1. Sc3InCN (space group P-3m1): r2SCAN formation energy -1.10 eV atom⁻¹
2. C30H24N10O2 (space group P-1): r2SCAN+rVV10 me* at 4° from [110] 2.5 m0, effective electron mass m*e (∥ [1−10]) 5.9 m0, electron effective mass along a direction 2° from the reciprocal axis c* 27 m0